Q: What does PBE0-D3(BJ) give for the gas-phase reaction SiMe2(NMe2)2 + H2O → SiMe(NMe2)2(OH) + CH4?
A: The magnitude of the transition state's imaginary frequency is 1201 cm-1, the O-H distance in the transition state (breaking bond) is 1.206 Å, the Si-C distance in the transition state (breaking bond) is 2.241 Å, the C-H distance in the transition state (forming bond) is 1.367 Å and the Si-O distance in the transition state (forming bond) is 1.976 Å.

Q: What does HSE give for a stack of monoclinic HfO2(001) between TiN(111) electrodes (interface-2) (remark: one small model of the interface; this method failed its lab check)?
A: The electron barrier from the Fermi level to the oxide's CBM is 1.21 eV.

Task: estimate the harmonic transition-state theory on r2SCAN+rVV10//rev-vdW-DF2 result for the reaction SiI3CH2CHCH2* → CH2CHCH2* + SiI3* on Si-terminated CoSi2(111) (remark: the same calculation in rev-vdW-DF2 missed its lab check on barriers).
Answer: log10 of the forward rate constant in s⁻¹ (200 °C) -1.7, log10 of the forward rate constant in s⁻¹ (300 °C) 1.0, log10 of the forward rate constant in s⁻¹ (400 °C) 3.0, log10 of the backward rate constant in s⁻¹ (300 °C, per site at unit coverages) -8.8 and log10 of the reaction probability per collision from the gas (300 °C) -8.3

Q: What does ωB97M-V//r2SCAN+rVV10 give for the reaction Hf* + 4 F* + SiCl4(g) → Hf vacancy + HfF3Cl(g) + SiFCl3(g) at a top Hf atom (originally bonded to 6 F) on HfF$_{4}$ (100) (A = 1.52 nm² per surface cell) (remark: r2SCAN+rVV10 missed its lab check on which materials etch)?
A: The overall reaction energy per atom removed is 3.34 eV.

Task: estimate the rev-vdW-DF2 result for AlH2Cl adsorbed on W(110) (remark: some starts fell apart, so it may be short-lived).
Answer: zero-point energy change on adsorption 0.05 eV, net Bader charge on the adsorbate -0.23 e, work function change on adsorption (one adsorbate per 1.14 nm²) 0.39 eV and highest harmonic wavenumber of the adsorbate 1570 cm-1

Task: estimate the rev-vdW-DF2//r2SCAN+rVV10 result for the reaction Ru(EtCp)(NC4H4) → C11H12NRu* + H* (by C-H scission; Ru(EtCp)(NC4H4) = (ethylcyclopentadienyl)(pyrrolyl)ruthenium) on a-MoO$_{3}$ with 4.1 OH/nm² (Mo native oxide model) (slab cell with a surface area of 1.46 nm²) (remark: r2SCAN+rVV10 missed its lab check on barriers; from a constrained structure, not a true saddle; its electronic state is in doubt; one patch of a glass that a learned potential made).
Answer: activation barrier (from the adsorbed state) 2.78 eV and transition-state energy (relative to the separated reactants) 1.47 eV

Task: estimate the r2SCAN+rVV10 on rescaled PBEsol geometries result for the (557) facet of Ag in Fm$\bar{3}$m, no. 225 (off-cut from (111), not reconstructed) (remark: not checked against measurements).
Answer: work function 4.38 eV
Measurements on Ag (Fm-3m) find a work function of 4.3 eV (approximate).

Q: What does CCSD(T)//ωB97X-D3(BJ) give for the gas-phase dissociative ionization e⁻ + YHEt2 → YHEt⁺ (rearranged) + C2H5 + 2 e⁻ (remark: not checked against measurements)?
A: The thermochemical threshold energy at 0 K is 8.42 eV.

Q: What does LAK give for maldonite (Au$_{2}$Bi) (r²SCAN geometry)?
A: The mean Fermi velocity is 9.25 ×10⁵ m/s.

Q: What does r2SCAN+rVV10 give for freestanding monolayer 2H-WS$_{2}$ under 4% biaxial tension with one S vacancy?
A: The most stable charge with Fermi level in mid gap is 0.00 e.

Q: What does r²SCAN give for an aluminum interstitial (Al$_{i}$) in titanium nitride (Ti$_{2}$N) in P4$_{2}$/mnm, no. 136 (remark: not checked against measurements)?
A: The solution energy (against bulk Al) is 4.78 eV.

Q: What does r²SCAN give for Sb-doped Si$_{3}$Ge (P-4m2, 1.5×10²¹ cm⁻³, 12.5% of Ge sites substituted) (ordered alloy, periodically repeated neutral dopants, lattice constants fixed at the undoped r2SCAN values, no SOC) (remark: the same calculation in HSE06 missed its lab check; the sampled k-points may miss some valleys)?
A: The Fermi level above the valence band edge is 1.042 eV, the optical effective mass of the electrons is 0.456 m_e and the unscreened plasma energy is 2.14 eV.

Task: estimate the r2SCAN+rVV10 result for the etch step (*Ge)2(*GeCl)SiCl → the surface without it + SiCl2(g) (SiCl2 leaving, with its neighbour's Cl) on Si$_{0.5}$Ge$_{0.5}$(100)-(2×1):Cl (one Cl per dimer atom) (at the Si that starts bonded to Cl at 2.04, Ge at 2.38, Ge at 2.39 and Ge at 2.46 Å, whose 2.39 Å bond breaks, whose 2.38 Å bond breaks, whose 2.46 Å bond breaks, 1.22 nm² cell) (remark: its k-points omit Γ, so the gap may be too wide; one random arrangement of the alloy).
Answer: highest occupied level of the slab (before the step, relative to vacuum) -6.30 eV and lowest unoccupied level of the slab (before the step, relative to vacuum) -4.82 eV

Task: estimate the r²SCAN result for interstitial O in amorphous In-Zn oxide (In:Zn = 5:1) (at a site where it rests at charge 0 as a peroxide ion, with O bonded to Zn at 1.98 Å, Zn at 2.05 Å, In at 2.22 Å, and O bonded to Zn at 2.01 Å, In at 2.42 Å, In at 2.44 Å) (remark: a learned potential made the glass; not checked against measurements, and a related check on crystals missed; a single hole may be bound too weakly; one site in one model; includes a lasting rearrangement of the glass).
Answer: effective correlation energy U -0.78 eV

Task: estimate the r2SCAN ΔSCF on r2SCAN+rVV10 geometries result for a surface Hf atom (bonded to 6 O, and to As of the adsorbate; 1.9 Å below the adsorbate-free surface's top heavy atom) beside intact adsorbed AsH3 on hydroxylated m-HfO$_{2}$($\bar{1}$11) with terminal and bridging OH coverages of 2.3 and 2.3 nm⁻² (surface concentration Γ = 0.76 nm⁻²) (remark: its lab check passed, but had no case like this; its calibration, in a metal, may not carry over; less sure for a transition metal in a compound).
Answer: core-level Hf 4f7/2 binding energy (from the vacuum level of the adsorbate-free surface, calibrated to one measured line) 21.43 eV

Task: estimate the HSE06 on r2SCAN geometries result for an O atom (bonded to 1 Ga and 2 Zn at 1.81 to 1.93 Å) in amorphous 1:3:6 indium-gallium-zinc oxide (melt-quench model no. 1, without defects) (remark: such values missed their lab check; a learned potential made the glass).
Answer: quadrupole coupling C_Q of ¹⁷O 5.29 MHz

Q: What does B2GP-PLYP-D3(BJ)//ωB97X-D3(BJ) give for the gas-phase dissociative ionization e⁻ + AlCl2(NiPr2) → AlCl(NiPr2) + Cl⁺ + 2 e⁻ (remark: not checked against measurements)?
A: The thermochemical threshold energy at 0 K is 17.94 eV.

Task: estimate the HSE result for a vanadium substitutional on indium in bixbyite In$_{2}$O$_{3}$ (most favourable atomic arrangement for each defect charge) (remark: the supercell may bias an open shell's anisotropy; not checked against measurements).
Answer: transition level above the valence band top at a hydrostatic volume change of -1.5% (+1/0) 2.346 eV, transition level above the valence band top at a hydrostatic volume change of +1.5% (+1/0) 2.290 eV, transition level above the valence band top at -2% biaxial strain in the (001) plane in the most favourable orientation (+1/0) 2.338 eV, transition level above the valence band top at +2% biaxial strain in the (001) plane in the most favourable orientation (+1/0) 2.287 eV, transition level above the valence band top at -1% strain under uniaxial stress along [110] in the most favourable orientation (+1/0) 2.325 eV and transition level above the valence band top at +1% strain under uniaxial stress along [110] in the most favourable orientation (+1/0) 2.325 eV

Q: What does r2SCAN on HSE06 geometries give for the nitrogen–carbon complex (N$_{Si}$–C$_{Si}$) in Si (charge 0, spin 1/2, about C3v symmetry, nucleus: C with 3 Si at 1.90 Å, part of the defect and with the most spin) (remark: sensitive to the k-mesh)?
A: The net spin on the atom (in its Voronoi cell) is 0.468 electrons.

Task: estimate the RPBE//rev-vdW-DF2 result for the reaction SiHOC(CH3)(CHC(CH3)(O))* → SiOC(CH3)(CHC(CH3)(O))* + H* on Cu(111).
Answer: activation barrier from the adsorbed reactant 0.57 eV

Task: estimate the harmonic transition-state theory on r2SCAN+rVV10//rev-vdW-DF2 result for the reaction CH3OH* → CH3* + OH* on Mo(110) precovered with 7.1 F per nm² (1.12 nm² cell) (remark: the same calculation in rev-vdW-DF2 missed its lab check on clean surfaces' barriers; the layer rearranges into a higher form than its reference, and a lower one may exist; the barrier may be too high, as the path starts above the reactants' lowest state).
Answer: log10 of the backward rate constant in s⁻¹ (300 °C, per site at unit coverages) -11.4

Task: estimate the HSE06 on r2SCAN geometries result for an O atom (of a hydroxyl; neighbours Zn at 2.05 Å (which has 4 O), Zn at 2.06 Å (4 O), Zn at 2.08 Å (5 O); H at 0.985 Å; 0.98 Å from the defect) at interstitial H (charge +1; as a hydroxyl; nearest metals Zn at 2.5 Å, Zn at 2.5 Å, Zn at 2.6 Å, Zn at 2.6 Å and Zn at 2.6 Å) in amorphous In-Zn-O with In:Zn = 1:3 (remark: such values missed their lab check; a learned potential made the glass; includes a lasting rearrangement of the glass).
Answer: quadrupole coupling C_Q of ¹⁷O -4.70 MHz and field-gradient asymmetry η 0.87

Q: What does HSE06 ΔSCF on r2SCAN+rVV10 geometries give for a Ga atom (in C2H6Ga; bonded to 2 C, and to 2 O of the surface) of reacted GaMe3 (split into C2H6Ga (on O) and CH3 (on Zn)) on hydroxylated wurtzite ZnO(0001) with a bridging OH density of 5.6 × 10¹⁴ cm⁻² (surface concentration Γ = 0.92 nm⁻²) (remark: its lab check passed, but had no case like this; the slab has an unscreened polarization field; the slab's own field lowers the top's lines by roughly 0.2 eV against the substrate's; its calibration, in a metal, may not carry over; other products may be lower)?
A: The core-level Ga 2p3/2 binding energy (from the vacuum level of the adsorbate-free surface, calibrated to one measured line) is 1120.40 eV.

Task: estimate the RPBE//rev-vdW-DF2 result for CH$_{2}$CHCCH$_{2}$* → CH$_{2}$CCHCH* + H* on Ir(111).
Answer: activation barrier from the adsorbed reactant 0.72 eV

Q: What does transition-state theory on rev-vdW-DF2//r2SCAN+rVV10 give for tetrakis(dimethylamido)zirconium adsorbed on a full inhibitor layer of (dimethylamino)trimethylsilane (bound by SiMe3(NMe2) + H* → SiC3H9* + C2H7N; 3.0 per nm²), less one molecule per cell, on hydroxylated monoclinic ZrO$_{2}$ ($\bar{1}$11) surface with a bridging OH density of 4.5 nm⁻² (at a gas pressure of 10 Pa, in a 1.33 nm² simulation cell) (remark: not checked against measurements; with estimated vibrations)?
A: The log10 of the equilibrium fractional coverage by the intact molecule, ignoring reactions (250 °C) is -12.9.

Task: estimate the scalar-relativistic LDA result for an isolated system of one neutral scandium atom and one neutral iron atom (energies in the center-of-mass system, collision at zero impact parameter, lowest state found) (remark: not checked against measurements).
Answer: distance of closest approach (at 1000 eV) 0.502 Å and distance of closest approach (at 3000 eV) 0.3364 Å

Task: estimate the HSE result for Re on Mo's site beside an adatom of H in free-standing monolayer 2H-MoTe2 (remark: the same atoms are lower as another defect; such sites, shapes and spins missed their lab check).
Answer: net spin moment (charge +1) 1 μB, distance from the Re atom to its nearest neighbour, Te (charge +1) 2.65 Å, Bader charge of the Re atom (charge +1) 0.17 e, distance from the H atom to its nearest neighbour, Mo (charge +1) 1.73 Å, height of the H atom above the sheet's outer atomic plane (charge +1) 0.03 Å and Bader charge of the H atom (charge +1) -0.22 e

Q: What does ωB97M(2)//PBE0-D3(BJ) give for the gas-phase reaction NiCl2 → NiCl + Cl?
A: The reaction enthalpy at 298 K is 349.2 kJ/mol.

Task: estimate the r2SCAN with semicore states result for a Ga atom (bonded to 4 O at 1.80 to 1.88 Å) in amorphous 2:3:1 indium-gallium-zinc oxide (melt-quench model no. 2, without defects) (remark: such values missed their lab check; a learned potential made the glass).
Answer: quadrupole coupling C_Q of ⁷¹Ga -17.2 MHz

Q: What does r²SCAN give for the polar o-phase of ZrO$_{2}$ (space group Pca2_1) doped with V at 12.5% of cation sites and charge-balanced by vacancies on 3.12% of cation sites (no applied stress, random alloy modelled by one Zr$_{27}$V$_{4}$O$_{64}$ SQS, single-domain, axis convention: 1 the longest axis, 3 parallel to P on the fluorite-referenced branch) (remark: not checked against measurements)?
A: The elastic constant C11 is 231 GPa, the elastic constant C22 is 314 GPa, the elastic constant C33 is 321 GPa, the elastic constant C23 is 116 GPa, the elastic constant C13 is 69 GPa and the elastic constant C12 is 100 GPa.

Task: estimate the harmonic transition-state theory on RPBE//rev-vdW-DF2 result for the reaction CN* → C* + N* on Ru/Si-terminated CsCl-type RuSi(110).
Answer: log10 of the forward rate constant in s⁻¹ (200 °C) -15.7, log10 of the forward rate constant in s⁻¹ (300 °C) -10.9, log10 of the forward rate constant in s⁻¹ (400 °C) -7.5 and log10 of the backward rate constant in s⁻¹ (300 °C, per site at unit coverages) -1.9

Task: estimate the RPBE-D3(0) on r2SCAN+rVV10 geometries result for one H2O molecule on free-standing monolayer h-BN with a divacancy (remark: r2SCAN+rVV10 missed its lab check on the few such cases measured; bonds of the sheet break open; one such state, which may not be the lowest).
Answer: energy relative to the free gas (dissociated and chemisorbed) -8.41 eV